Calculated properties

crystal & symmetry & method & highest Γ-point phonon frequency of the simulation cell [1/cm] \\
\hline
monoclinic CdZn$_2$TeSe$_2$ & Cm, No. 8 & GGA-PBEsol & 214.9 \\